* C₂Cl₄N₃P in Cmcm, orthorhombic, (001) biaxial strain, ε = +0.5%: HSE06+D3 cell length a 7.321 Å, b-axis lattice constant 12.94 Å, lattice parameter c 8.764 Å, crystal density 1.911 g/cm³, nearest-neighbor distance averaged over all atoms 1.553 Å, smallest first-neighbour distance of phosphorus 1.608 Å
* BeHgGe2As4 in Fmm2: DFT-LDA computed electronic band gap 0.00 eV